Computed values

| compound | space group | functional | result |
|---|---|---|---|
| Ru3 Sc2 W1 | P3̄m1, #164 | DFT (r2SCAN) | shortest Sc–Ru distance 2.67 Å; shortest W–Ru distance 2.70 Å |
| As3 Ca2 La4 N2 | I4/mmm, #139 | r²SCAN+rVV10 | shortest Ca–N distance 2.33 Å; shortest La–N distance 2.46 Å; shortest Ca–As distance 2.94 Å; shortest La–As distance 3.20 Å |
| TiTa3N4 | Pm-3m | DFT (r2SCAN) | shortest Ta–N distance 2.18 Å; shortest Ti–N distance 2.18 Å |
| Fe1 Sn3 Y3 | C2/m, #12 | DFT (r2SCAN) | shortest Fe–Sn distance 2.59 Å; shortest Sn–Sn bond length 3.00 Å; shortest Y–Sn distance 3.06 Å |